First-principles data

Crystal, System, Functional, Remark, A_iso(⁹³Nb) [MHz], Anisotropic hyperfine constant b of ⁹³Nb (A∥ = a + 2b) [MHz]
monoclinic zirconia, "niobium–strontium complex (NbZr–SrZr), charge 0, spin 1/2, about C1 symmetry, nucleus: Nb with 7 O at 1.83 to 2.30 Å, part of the defect, 3.92 Å from the atom with the most spin", DD-PBE0 on HSE06 geometries, transition-metal guests' couplings missed their lab check; this charge is never the stable one, -0.26, 0.23